Simulation summary

hybrid DFT (HSE06) gives AgBC4P3N in R3m (remark: doubtful: the cell and its end members may not have kept one structure) a formation energy referenced to the P-43m phases of AgBC4N4 and AgBC4P4 of -22.79 meV per atom.
DFT (r2SCAN) gives AgBC4PN3 in R3m (remark: doubtful: the cell and its end members may not have kept one structure) a formation energy referenced to the P-43m phases of AgBC4N4 and AgBC4P4 of -28.47 meV per atom.
PBEsol+D3(BJ) gives AgBC4P2N2 in Cmm2, No. 35 (remark: doubtful: it includes the strain energy of another functional's geometry) a formation energy referenced to the P-43m phases of AgBC4N4 and AgBC4P4 of -35.35 meV per atom.